Simulation summary

1. Nb0.5Ta0.5B2 (P6/mmm, no. 191), disordered solid solution: r2SCAN mean nearest neighbour distances (Nb–B) 2.44 Å, mean nearest neighbour distances (Ta–B) 2.44 Å
2. In0.35Sc0.65TaO4 (P2/c), random alloy: r2SCAN mean nearest neighbour distances (In–O) 2.16 Å, mean nearest neighbour distances (Sc–O) 2.12 Å
3. ZnSnSb0.5As1.5 (I-42d), random alloy: r²SCAN+rVV10 mean nearest neighbour distances (Zn–Sb) 2.61 Å, mean nearest neighbour distances (Zn–As) 2.46 Å, mean nearest neighbour distances (Sn–Sb) 2.78 Å, mean nearest neighbour distances (Sn–As) 2.63 Å
4. Ti2In0.25Ga0.75N (P63/mmc, no. 194), disordered solid solution: r2SCAN mean nearest neighbour distances (Ti–In) 2.86 Å, mean nearest neighbour distances (Ti–Ga) 2.81 Å, mean nearest neighbour distances (In–In) 3.07 Å, mean nearest neighbour distances (In–Ga) 3.03 Å, mean nearest neighbour distances (Ga–Ga) 2.99 Å